When the Mo_Se/V_Se complex (vacancy on the opposite side of the layer) in free-standing monolayer 2H-MoSe2 is calculated with HSE06 (remark: may be a broken-symmetry spin state; such sites, shapes and spins missed their lab check), the N_↑ − N_↓ (q = +1) is 1 μB, the N_↑ − N_↓ (q = -1) is 1 μB and the N_↑ − N_↓ (q = -2) is 0.0 μB.